We ran HSE06 on Ge substituting for N in β-trisilicon tetranitride (on the N site with 3 Si neighbours at a mean 1.73 Å, net spin 1 μB at charge +2 and 0 μB at charge +1) (remark: one charge is never the lowest (negative U); such energies were too low in their lab check) and found that its vertical emission energy for radiative electron capture at charge state +2 is 4.60 eV and its Franck-Condon photoionization energy for hole release from charge +2 is 1.16 eV. We ran DD-r²SCAN on the H–N complex (H(i)–N(i)) in baddeleyite-type hafnium(IV) oxide (net spin 1 μB at charge +1 and 0 μB at charge 0, in a metastable form at charge 0) (remark: one charge is never the lowest (negative U); the host also self-traps holes; such values missed their lab check) and found that its Eem for hole capture at q = 0 (vertical, if radiative) is 1.15 eV and its Franck-Condon photoionization energy for hole release from charge +1 is 4.19 eV. We ran HISS on interstitial W in wurtzite gallium mononitride (net spin 1 μB at charge +1 and 0 μB at charge 0) (remark: the same atoms are lower as another defect; such values missed their lab check) and found that its vertical emission energy for radiative electron capture at charge state +1 is 0.30 eV, its optical ionization energy (vertical) for electron detrapping from charge 0 is 1.39 eV, its Eem for hole capture at q = 0 (vertical, if radiative) is 2.67 eV and its Franck-Condon photoionization energy for hole release from charge +1 is 3.76 eV. We ran HISS on the F–vacancy complex (F(C)–V(Si)) in 4H-carborundum (on the hexagonal site of C and the quasi-cubic site of Si, net spin 1 μB at charge 0 and 0 μB at charge -1) (remark: such values missed their lab check) and found that its vertical emission energy for radiative electron capture at charge state 0 is 0.80 eV, its optical ionization energy (vertical) for electron detrapping from charge -1 is 1.73 eV, its Eem for hole capture at q = -1 (vertical, if radiative) is 1.95 eV and its Franck-Condon photoionization energy for hole release from charge 0 is 2.88 eV. When the C–Cu complex (C(Si)–Cu(i)) in c-elemental silicon (net spin 1 μB at charge 0 and 0 μB at charge -1, in a metastable form at charge 0) is calculated with HISS (remark: one charge is never the lowest (negative U); the pair isn't bound at some charges; such values missed their lab check), the vertical emission energy for radiative electron capture at charge state 0 is 0.09 eV, the optical ionization energy (vertical) for electron detrapping from charge -1 is 0.84 eV, the Eem for hole capture at q = -1 (vertical, if radiative) is 0.58 eV and the Franck-Condon photoionization energy for hole release from charge 0 is 1.33 eV. When Hf on Si's site next to interstitial H in alpha-quartz SiO2 in P3221 (net spin 1 μB at charge 0 and 0 μB at charge -1, in a metastable form at charge -1) is calculated with r²SCAN (remark: one charge is never the lowest (negative U); such energies were too low in their lab check), the vertical emission energy for radiative electron capture at charge state 0 is 0.96 eV, the optical ionization energy (vertical) for electron detrapping from charge -1 is 4.84 eV, the Eem for hole capture at q = -1 (vertical, if radiative) is 1.76 eV and the Franck-Condon photoionization energy for hole release from charge 0 is 5.65 eV. We ran HSE06 on Rh substituting for Zr in monoclinic zirconium(IV) oxide (net spin 1 μB at charge -2 and 0 μB at charge -3) (remark: one charge is never the lowest (negative U); the host also self-traps holes; such energies were too low in their lab check) and found that its Eem for hole capture at q = -3 (vertical, if radiative) is 3.08 eV and its Franck-Condon photoionization energy for hole release from charge -2 is 4.87 eV. When Cu on a lattice site in cubic diamond (carbon) (net spin 2 μB at charge -1 and 1 μB at charge -2) is calculated with HSE06 (remark: such energies were too low in their lab check), the vertical emission energy for radiative electron capture at charge state -1 is 1.15 eV, the optical ionization energy (vertical) for electron detrapping from charge -2 is 1.45 eV, the Eem for hole capture at q = -2 (vertical, if radiative) is 3.85 eV and the Franck-Condon photoionization energy for hole release from charge -1 is 4.14 eV.